Calculated properties

Within PET-OMat-S (machine-learned potential), Ti₄MoN₅ in R3̄m (biaxially strained by -1% in the (0001) plane) is found to have a strain energy per atom of 2.406 meV per atom and a mean biaxial stress (tension positive) of -4.030 GPa.